Calculated properties

Ca4Pd3PtIn2 (P1) by DFT (r2SCAN) -> near-Fermi-level density of states (DOS, window half-width ≈ 0.4 eV) 0.381 states/eV per atom, Voigt–Reuss–Hill shear modulus 27.69 GPa, E_VRH 73.01 GPa, enthalpy of mixing ΔH_mix from the C2/c end members Ca2Pt2In and Ca2Pd2In -2.194 meV atom⁻¹, Voigt-Reuss-Hill Poisson ratio ν_VRH 0.319, isotropic aggregate V_P 3.977 km/s
tetragonal NbGa(001) slab (I4_1/amd), 4.9 Å film by hybrid DFT (HSE06) -> calculated band-gap energy 0.00 eV